{"compound": "H-saturated 4H-SiC(000-1) (one H on each topmost C) after 4.1 HCl/nm² of adsorption", "system": "reaction HCl(g) → HCl(surface, split or whole), lateral cell area of 0.98 nm²", "method": "RPBE//r2SCAN+rVV10", "remark": "r2SCAN+rVV10 missed its lab check on metals; a rebuilt layer, which a real surface needn't reach; on the hexagonally stacked one of this polytype's two terraces", "mean reaction energy between zero coverage and this coverage [eV]": -0.21, "interval-averaged reaction energy (coverage from 3.1/nm² to the current coverage) [eV]": -0.07}
{"compound": "initially bare cubic TaN(100), after adsorbing 5.2 H per nm²", "system": "reaction 1/2 H2(g) → H(surface), 0.77 nm² cell", "method": "RPBE//r2SCAN+rVV10", "remark": "not checked against measurements; r2SCAN+rVV10's magnetism here may be an artefact; the slab may be too thin; the starting surface has a lower form", "mean reaction energy between zero coverage and this coverage [eV]": -0.20, "interval-averaged reaction energy (coverage from 2.6/nm² to the current coverage) [eV]": -0.16}